DFT results

Hf$_6$NiIr$_5$ (Immm) was studied in DFT (r2SCAN), where its n(Hf 5d) per atom summed over filled states equals 3.0, its DOS-weighted average of E − E$_F$ over occupied Hf 5d states equals -3.55 eV, its n(Ni 3d) per atom summed over filled states equals 8.9, its DOS-weighted average of E − E$_F$ over occupied Ni 3d states equals -2.05 eV, its n(Ir 5d) per atom summed over filled states equals 7.9 and its DOS-weighted average of E − E$_F$ over occupied Ir 5d states equals -3.71 eV. C$_{31}$H$_{41}$ClCuN$_5$O (P1) was studied in r2SCAN+rVV10, where its n(N 2p) per atom summed over filled states equals 3.4, its nitrogen 2p band centre (filled states only, valence band top at zero) equals -5.72 eV, its n(H 1s) per atom summed over filled states equals 0.6, its hydrogen 1s band centre (filled states only, valence band top at zero) equals -6.44 eV, its n(Cu 3d) per atom summed over filled states equals 9.7 and its copper 3d band centre (filled states only, valence band top at zero) equals -0.86 eV. Mg$_4$AgZn (I422) was studied in DFT (r2SCAN), where its n(Ag 4d) per atom summed over filled states equals 9.9, its DOS-weighted average of E − E$_F$ over occupied Ag 4d states equals -5.73 eV, its n(Zn 3d) per atom summed over filled states equals 10 and its DOS-weighted average of E − E$_F$ over occupied Zn 3d states equals -7.74 eV. Within r2SCAN+U+rVV10, Ag$_5$NiBr$_8$ (Immm) is found to have a n(Ag 4d) per atom summed over filled states of 9.9, a DOS-weighted average of E − E$_F$ over occupied Ag 4d states of -2.79 eV, a n(Ni 3d) per atom summed over filled states of 8.3, a DOS-weighted average of E − E$_F$ over occupied Ni 3d states of -4.38 eV, a n(Br 4p) per atom summed over filled states of 5.5 and a DOS-weighted average of E − E$_F$ over occupied Br 4p states of -2.88 eV. ZrSi$_{64}$ (P$\bar{4}$3m) was studied in DFT (r2SCAN), where its n(Zr 4d) per atom summed over filled states equals 3.7, its DOS-weighted average of E − E$_F$ over occupied Zr 4d states equals -3.34 eV, its n(Si 3p) per atom summed over filled states equals 2.8 and its DOS-weighted average of E − E$_F$ over occupied Si 3p states equals -4.47 eV. Within DFT (r2SCAN), VNi$_6$Ga (P4/mmm) is found to have a n(V 3d) per atom summed over filled states of 3.9, a DOS-weighted average of E − E$_F$ over occupied V 3d states of -2.93 eV, a n(Ni 3d) per atom summed over filled states of 8.8, a DOS-weighted average of E − E$_F$ over occupied Ni 3d states of -2.19 eV, a n(Ga 4s) per atom summed over filled states of 1.3 and a DOS-weighted average of E − E$_F$ over occupied Ga 4s states of -7.64 eV. Ni$_4$CuZn$_7$ (P$\bar{1}$) was studied in DFT (r2SCAN), where its n(Ni 3d) per atom summed over filled states equals 9.1, its DOS-weighted average of E − E$_F$ over occupied Ni 3d states equals -1.60 eV, its n(Cu 3d) per atom summed over filled states equals 9.8, its DOS-weighted average of E − E$_F$ over occupied Cu 3d states equals -3.47 eV, its n(Zn 3d) per atom summed over filled states equals 10 and its DOS-weighted average of E − E$_F$ over occupied Zn 3d states equals -7.65 eV. Within r2SCAN+U, Ca$_2$AlMoO$_6$ (P2$_1$/c) is found to have a n(Al 3p) per atom summed over filled states of 0.7, an aluminum 3p band centre (filled states only, valence band top at zero) of -5.56 eV, a n(Mo 4d) per atom summed over filled states of 3.6, a molybdenum 4d band centre (filled states only, valence band top at zero) of -5.13 eV, a n(O 2p) per atom summed over filled states of 5.1 and an oxygen 2p band centre (filled states only, valence band top at zero) of -3.83 eV.